Task: estimate the PET-OMAD-S (machine-learned potential) result for a (11-20)-oriented HgNa2K2As2 surface in R-3m (8.0 Å thick layer).
Answer: surface energy σ 0.27 J/m^2

Q: What does HSE give for a (010)-oriented PdHfSi surface in P2_1/m (5.8 Å thick layer) (remark: doubtful: it includes the strain energy of another functional's geometry)?
A: The surface energy σ is 2.38 J/m^2.

Q: What does HSE give for the (110) surface of zircon-type ScVO4 in I41/amd (4.8 Å film)?
A: The surface energy σ is 0.72 J/m^2.

Q: What does r²SCAN give for the (100) surface of BaZn2Al5 in Immm (4.2 Å film)?
A: The surface energy σ is 0.75 J/m^2.

Task: estimate the BEEF-vdW result for the (001) surface of Ta3W2C5 in Immm (15.5 Å film) (remark: doubtful: it includes the strain energy of another functional's geometry).
Answer: surface energy σ 2.52 J/m^2

Q: What does SevenNet-l3i5 (machine-learned potential) give for a (001)-oriented HoB12 surface in Fm-3m (7.4 Å thick layer)?
A: The surface energy σ is 3.05 J/m^2.

Task: estimate the r2SCAN+SOC result for a (100)-oriented Mo3W2Nb2 surface in C2/m (5.0 Å thick layer) (remark: doubtful: it includes the strain energy of another functional's geometry).
Answer: surface energy σ 3.26 J/m^2

Q: What does GGA-PBEsol give for a (10-11)-oriented Co3Rh2 surface in R-3m (8.9 Å thick layer)?
A: The surface energy σ is 2.63 J/m^2.

Q: What does LDA give for the (010) surface of CaLa2ZrO6 in P21/c (9.0 Å film) (remark: doubtful: it includes the strain energy of another functional's geometry)?
A: The surface energy σ is 1.22 J/m^2.

Task: estimate the GGA-PBEsol result for a (110)-oriented AgUCsSe3 surface in Cmcm (12.1 Å thick layer).
Answer: surface energy σ 0.51 J/m^2

Q: What does r²SCAN give for a (110)-oriented Cu9Ag surface in Pmmm (8.3 Å thick layer)?
A: The surface energy σ is 1.43 J/m^2.

Q: What does LDA give for a (10-11)-oriented Sr2CN2F2 surface in P-3m1 (9.6 Å thick layer)?
A: The surface energy σ is 0.46 J/m^2.

Q: What does GGA-PBEsol give for the (001) surface of Mo in Pm-3n (10.6 Å film)?
A: The surface energy σ is 3.16 J/m^2.
In the lab, Mo (Im-3m) shows a mean surface energy of 1.96 J/m² (solid-vapor, at the melting point).

Task: estimate the rev-vdW-DF2 result for the (110) surface of RuCuAl2 in Fm-3m (6.3 Å film) (remark: doubtful: it includes the strain energy of another functional's geometry).
Answer: surface energy σ 1.62 J/m^2

Q: What does r2SCAN+rVV10 give for a (100)-oriented BeCN2 surface in I-4m2 (8.9 Å thick layer)?
A: The surface energy σ is 0.66 J/m^2.

Q: What does LDA give for the (100) surface of CaAg2Ga in Pnma (3.9 Å film) (remark: doubtful: it includes the strain energy of another functional's geometry)?
A: The surface energy σ is 1.11 J/m^2.

Task: estimate the LDA result for a (100)-oriented Ni2CoMoSi5 surface in I-4m2 (5.6 Å thick layer) (remark: doubtful: it includes the strain energy of another functional's geometry).
Answer: surface energy σ 2.07 J/m^2

Task: estimate the LDA result for a (10-10)-oriented Cu6La2P3 surface in P-62m (18.5 Å thick layer) (remark: doubtful: it includes the strain energy of another functional's geometry).
Answer: surface energy σ 1.08 J/m^2

Task: estimate the GGA-PBEsol result for a (100)-oriented Al3Ga2As3Sb2 surface in Imm2 (8.3 Å thick layer).
Answer: surface energy σ 0.66 J/m^2

Task: estimate the r²SCAN result for the (100) surface of Ni4Zn in I4/m (8.3 Å film).
Answer: surface energy σ 2.35 J/m^2

Task: estimate the MACE-MPA-0 (machine-learned potential) result for a (110)-oriented Pb3S2Br2 surface in C2/m (8.0 Å thick layer).
Answer: surface energy σ 0.17 J/m^2

Task: estimate the GGA-PBEsol result for a (100)-oriented CdMgS2 surface in Pna2_1 (10.6 Å thick layer).
Answer: surface energy σ 0.49 J/m^2

Task: estimate the HSE result for a (110)-oriented PdPt4Fe surface in P4/mmm (5.8 Å thick layer) (remark: doubtful: it includes the strain energy of another functional's geometry).
Answer: surface energy σ 1.98 J/m^2

Q: What does GGA-PBEsol give for the (100) surface of SrIrSi in P4/nmm (10.2 Å film)?
A: The surface energy σ is 1.24 J/m^2.

Task: estimate the r²SCAN result for a (110)-oriented Cu3Ag7 surface in P4/mmm (8.1 Å thick layer).
Answer: surface energy σ 1.14 J/m^2

Task: estimate the HISS+SOC result for a (010)-oriented HgPbBaO2Br2 surface in Cm (10.3 Å thick layer) (remark: doubtful: it includes the strain energy of another functional's geometry).
Answer: surface energy σ 0.29 J/m^2

Task: estimate the r²SCAN result for a (100)-oriented Co3Si surface in Pmmn (4.0 Å thick layer).
Answer: surface energy σ 1.85 J/m^2

Task: estimate the r2SCAN+D3(BJ)-ATM result for a (001)-oriented InPd surface in P2_13 (5.2 Å thick layer).
Answer: surface energy σ 1.16 J/m^2

Task: estimate the GGA-PBEsol result for a (110)-oriented CdPb2SSe2 surface in I4mm (11.9 Å thick layer).
Answer: surface energy σ 0.20 J/m^2

Task: estimate the MACE-MPA-0 (machine-learned potential) result for a (100)-oriented Ni8Nb surface in I4/mmm (3.7 Å thick layer).
Answer: surface energy σ 2.21 J/m^2

Task: estimate the GGA-PBEsol result for a (101)-oriented scheelite-type MoCaO4 surface (4.7 Å thick layer).
Answer: surface energy σ 0.46 J/m^2

Task: estimate the GGA-PBEsol result for the (11-20) surface of ZrTiAs2 in P63mc (9.2 Å film).
Answer: surface energy σ 1.64 J/m^2